Formula; Symmetry; Case; Functional; Remark; Result
TiSiO4; P2; uniaxial strain ε = -2.4% along [010]; r2SCAN; -; "strain energy Es 1.664 meV/atom; applied uniaxial stress (σ > 0 for tension) -1.360 GPa"
Sn2GeSi3N8; C2; (001) in-plane biaxial strain of -1.6%; PET-OMat-S (machine-learned potential); -; "strain energy Es 7.691 meV/atom; average of the two in-plane principal stresses (tension taken as positive) -6.645 GPa"
Y3In2Al2GaN8; Cm; -2.4% uniaxial strain along [100]; PET-OMAD-S (machine-learned potential); -; "strain energy Es 6.061 meV/atom; applied uniaxial stress (σ > 0 for tension) -6.833 GPa"
Ba2SrTi3O9; P4/mmm; uniaxial strain ε = -1.5% along [100]; rigid-ion Morse (force field); -; "strain energy Es 1.300 meV/atom; applied uniaxial stress (σ > 0 for tension) -2.246 GPa"
Ba2STe; R-3m; +0.75% biaxial strain in the (0001) plane; PBEsol+D3; -; "strain energy Es 0.640 meV/atom; average of the two in-plane principal stresses (tension taken as positive) 0.416 GPa"
In2Al2AsPSb2; Pmm2; uniaxial strain ε = -4.5% along [100]; PET-MAD-S 1.6 (machine-learned potential); -; "strain energy Es 12.81 meV/atom; applied uniaxial stress (σ > 0 for tension) -3.172 GPa"
HfTiN; Cmmm; uniaxial strain ε = +1.2% along [001]; PET-OMat-S (machine-learned potential); -; "strain energy Es 2.157 meV/atom; applied uniaxial stress (σ > 0 for tension) 4.083 GPa"
Ga2AsBi; P3m1; uniaxial strain ε = +1% along [1-100]; SevenNet-0 (machine-learned potential); -; "strain energy Es 0.313 meV/atom; applied uniaxial stress (σ > 0 for tension) 0.367 GPa"
B2NP; Cm; -1.5% biaxial strain in the (001) plane; MACE-MPA-0 (machine-learned potential); -; "strain energy Es 3.548 meV/atom; average of the two in-plane principal stresses (tension taken as positive) -4.243 GPa"
WMoTe4; P-6m2; -1.6% uniaxial strain along [1-100]; rVV10; -; "strain energy Es 2.403 meV/atom; applied uniaxial stress (σ > 0 for tension) -1.817 GPa"
δ′-NbN; -; uniaxial strain ε = +1% along [0001]; PET-OMAD-S (machine-learned potential); -; "strain energy Es 1.326 meV/atom; applied uniaxial stress (σ > 0 for tension) 4.269 GPa"
Ag2Cd; Immm; (001) in-plane biaxial strain of -1.2%; PBE; doubtful; strain energy Es 2.075 meV/atom
BaAg2Se2; I4/mmm; (001) in-plane biaxial strain of -1%; SevenNet-0 (machine-learned potential); -; "strain energy Es 1.107 meV/atom; average of the two in-plane principal stresses (tension taken as positive) -0.707 GPa"
InAlAsSb; Pmm2; +1% biaxial (001) strain at constant perpendicular cell length; PBEsol; -; "strain energy Es 2.088 meV/atom; average of the two in-plane principal stresses (tension taken as positive) 1.114 GPa"
SnSiO4; Cmmm; -4.5% biaxial strain in the (100) plane; PBE; -; "strain energy Es 71.26 meV/atom; average of the two in-plane principal stresses (tension taken as positive) -27.05 GPa"
ferrite (Fe); -; (001) in-plane biaxial strain of +2%; PET-OMat-S (machine-learned potential); -; "strain energy Es 6.276 meV/atom; average of the two in-plane principal stresses (tension taken as positive) 4.308 GPa"
ZnGa6SiN8; P-42m; shear strain of +1.2% between the [110] and [001] directions; PBEsol; -; "strain energy Es 0.747 meV/atom; shear stress 1.794 GPa"
vacancy-ordered double perovskite Cs2TeCl6; Fm-3m; (001) in-plane biaxial strain of -2%; CHGNet 0.3.0 (machine-learned potential); -; "strain energy Es 1.013 meV/atom; average of the two in-plane principal stresses (tension taken as positive) -0.242 GPa"
Ni6BSi2; P-62m; shear strain of +1.5% between the [1-100] and [11-20] directions; SevenNet-l3i5 (machine-learned potential); -; "strain energy Es 0.462 meV/atom; shear stress 0.960 GPa"
ZnHgSTe; Pmm2; shear strain of +1.5% between the [100] and [001] directions; PET-OMat-S+D3(BJ) (machine-learned potential); -; "strain energy Es 0.500 meV/atom; shear stress 0.376 GPa"
ordered MoS1.5Se0.5; -; isolated sheet, biaxially strained in plane by +1.2%; PET-OMat-S (machine-learned potential); -; "strain energy Es 4.034 meV/atom; avg. in-plane σ2D (tension > 0) 1.745 N/m"
W2N; P-31m; +2% biaxial (0001) strain at constant perpendicular cell length; PET-OMat-S (machine-learned potential); -; "strain energy Es 19.77 meV/atom; average of the two in-plane principal stresses (tension taken as positive) 11.91 GPa"
B3PAs2; Imm2; +2.4% biaxial strain in the (100) plane; GFN1-xTB (tight binding); -; "strain energy Es 16.83 meV/atom; average of the two in-plane principal stresses (tension taken as positive) 8.481 GPa"
beta-InGaO3; -; uniaxial strain ε = -0.5% along [010]; PBE+D4; -; "strain energy Es 0.204 meV/atom; applied uniaxial stress (σ > 0 for tension) -1.070 GPa"